Within TM, the (100) surface of β-ZrSi [Cmcm] (11.2 Å film) is found to have a density of states N(E) averaged over approximately EF ± 0.2 eV of 0.666 states/eV per atom.

Within N12-SX, the (010) surface of Ga3Al2P2Sb3 [Cm] (4.1 Å film) is found to have an electron affinity of 3.26 eV.

Within PBEsol, the (10-10) surface of Ca2Pd6Ge3 (calcium palladium germanide) [No. 189] (12.6 Å thick film) is found to have a density of states N(E) averaged over approximately EF ± 0.2 eV of 0.449 states/eV per atom.

Mn2La2CGe2 [No. 12] was studied in r2SCAN, where its bulk elastic modulus equals 90 GPa.

Within HSE06, Ga5Al2As4Sb3 [P1] is found to have a calculated gap between the highest occupied and lowest unoccupied levels of 0.177 eV.

Within r²SCAN+rVV10, the (10-10) surface of La-Ru-In compound La3RuIn [No. 194] (13.0 Å thick film) is found to have an E_surf of 0.81 J/m².

The (101) surface of Sr2BiF2 (strontium bismuth fluoride) [No. 139] (15.5 Å thick film) was studied in HSEsol (remark: doubtful), where its WF equals 2.05 eV.

Au substituting for Pt (site 1 of 4) in Pt-Ag compound Pt2Ag [No. 143] (substitution level 1/24) was studied in r2SCAN, where its a equals 5.599 Å, its unit cell dimension c equals 7.000 Å, its average distance from the dopant site to its 12 nearest neighbors equals 2.822 Å and its relative variation of the volume per atom equals 0.358 %.

Within r2SCAN, Ge substituting for Si (site 1 of 3) in La2Pt3AgSi4 (lanthanum platinum silver silicide) [No. 115] (with 25% germanium) is found to have an a of 4.349 Å, a unit cell dimension c of 9.996 Å, an average distance from the dopant site to its 4 nearest neighbors of 2.486 Å and a relative variation of the volume per atom of 1.562 %.

The (100) surface of SrCoNiP2 (strontium cobalt nickel phosphide) [No. 119] (5.7 Å thick film) was studied in PBEsol+DMFT, where its calculated energy gap equals 0.00 eV.

Within r²SCAN+rVV10, a nanosheet of vanadium oxydibromide [No. 71] (3L) is found to have an electron affinity of 6.43 eV.

K3Ag3SbAs [R3m] was studied in HSE06, where its calculated energy gap equals 1.85 eV.

Sr substituting for Cd in stannite-type copper cadmium tin sulfide (substitution level 1/4) was studied in PBEsol, where its a equals 5.624 Å, its unit cell dimension c equals 10.71 Å, its average distance from the dopant site to its 4 nearest neighbors equals 2.768 Å and its relative variation of the volume per atom equals 2.259 %.

Within HSE06, a neutral Sb vacancy (site 2 of 2) in BiSb2GaTe6 [No. 8] (simulation box of 30 atoms) is found to have a density of states N(E) averaged over approximately EF ± 0.4 eV of 0.336 states/eV per atom.

A neutral Ca vacancy in Ca2Zn3InGa4 [P-4m2] (30-atom cell) was studied in r2SCAN, where its density of states N(E) averaged over approximately EF ± 0.4 eV equals 0.320 states/eV per atom.

Ga substituting for Zn (next to 1 Ni and 2 Zn) in La2NiZn3 [Pmm2] (1 in 12) was studied in PET-OMAD-S (machine-learned potential) (remark: doubtful: it relaxed to a cell whose proportions differ from the given one's by over 8%), where its substitution energy E_sub equals -0.62 eV.

Within PET-OMat-S (machine-learned potential), the Ag-Ni-Pd-Sn compound AgNi2Pd2Sn [No. 44] is found to have an ω_max(Γ) of the simulation cell of 311.5 1/cm.

A nanosheet of BiSbSeTe2 was studied in PBEsol, where its heat of formation equals -0.21 eV atom⁻¹.

Within LDA, the (100) surface of SrMnSi (strontium manganese silicide) [No. 129] (5.9 Å thick film) is found to have a net spin moment of 0.56 μ_B/atom.

Within r²SCAN+rVV10+SOC, Ba2MgAl3Ge4 (barium magnesium aluminum germanide) [No. 21] is found to have a density of states N(E) averaged over approximately EF ± 0.4 eV of 0.262 states/eV per atom.

Within PBEsol, the NaRbTeBr6(11-20) surface [No. 149] (14.7 Å thick film) is found to have a mean nearest-neighbour distance of 2.769 Å, a z_max − z_min of the slab's atomic positions of 13.15 Å and a shortest interatomic distance of 2.529 Å.

Mo substituting for W in Nb5WC3 (niobium tungsten carbide) [No. 156] (substitution level 1/4) was studied in PET-OMat-S (machine-learned potential), where its substitution energy E_sub equals -0.12 eV.

Within mBEEF, Cu substituting for Al (next to 6 Al and 8 Ru) in Ru-Al compound Ru2Al3 [No. 139] (substitution level 1/15) is found to have a density of states N(E) averaged over approximately EF ± 0.4 eV of 0.320 states/eV per atom.

Within PBEsol, the Hf-Zr-Co compound Hf5ZrCo4 [No. 123] is found to have a lowest q = 0 optical phonon frequency ν_opt (minus sign if imaginary) of 37.88 1/cm.

Within r2SCAN, TlNi3O6 (thallium nickel oxide) [No. 12] is found to have a bulk elastic modulus of 69 GPa.

Au substituting for Ir in B2 IrAl [Pm-3m] (1 in 16) was studied in HSE06, where its density of states N(E) averaged over approximately EF ± 0.4 eV equals 0.214 states/eV per atom.

Zr substituting for Li in α-lithium oxide (substitution level 1/32) was studied in LDA (remark: doubtful: it includes the strain energy of another functional's geometry), where its substitution energy E_sub equals 6.23 eV.

Within MACE-MPA-0 (machine-learned potential), the (11-20) surface of Sr2PdCuAs2 (strontium palladium copper arsenide) [No. 187] (4.2 Å thick film) is found to have an E_surf of 0.83 J/m².

W substituting for vanadium in gadolinium vanadate [No. 141] (with 25% tungsten) was studied in r2SCAN (remark: doubtful), where its total magnetic moment per cell equals 28.78 Bohr magnetons and its highest spin magnetic moment among all atomic sites equals 6.762 Bohr magnetons.

Within HSE06, NiHfAs2 (nickel hafnium arsenide) [No. 129] (remark: doubtful: it includes the strain energy of another functional's geometry) is found to have a heat of formation of -0.77 eV atom⁻¹.

Within PBEsol, the (110) surface of V-Pt compound VPt [No. 123] (17.0 Å thick film) is found to have a calculated energy gap of 0.00 eV.

TlOCl [Pmmn] was studied in HSE06+D3, where its calculated energy gap equals 1.97 eV.